Simulation summary

1. β-Si₃N₄ (0001) with surface densities of 6.0 nm⁻² for NH₂ and 6.0 nm⁻² for NH, surface N atom (bonded to Si, and to Mo of the adsorbate; accepting an H bond from N; level with the adsorbate-free surface's top heavy atom) beside the adsorbed product of the step N-H* + MoCl5 → N-MoCl4* + HCl, adsorbate coverage of 0.67 per nm²: r2SCAN+rVV10 (remark: the product may have lower forms) internuclear distance of the nitrogen-silicon bond 1.75 Å, r(N_surf–Mo_ads) 1.72 Å, H-bond distance as acceptor, measured to the H on the donor N 1.91 Å
2. bare Mo(110) surface, N atom (bonded to 3 Si, and to Mo of the surface) of intact adsorbed trisilylamine, adsorbate coverage of 0.89 per nm²: r2SCAN+rVV10 (remark: partly dissociated, with a bond stretched by over 18%; at best metastable, as a reacted form is lower) internuclear distance of the nitrogen-silicon bond 1.82 Å, nitrogen–molybdenum bond distance to the surface 2.27 Å, height z (z = 0 at the top heavy atom of the adsorbate-free surface) 2.2 Å
3. clean CoSi₂(111) surface with Si–Co–Si trilayer termination, N atom (bonded to 3 Si, and to Si of the surface) of intact adsorbed trisilylamine, adsorbate coverage of 0.91 per nm²: r2SCAN+rVV10 (remark: at best metastable, as a reacted form is lower) internuclear distance of the nitrogen-silicon bond 1.82 Å, nitrogen–silicon bond distance to the surface 2.04 Å, height z (z = 0 at the top heavy atom of the adsorbate-free surface) 2.2 Å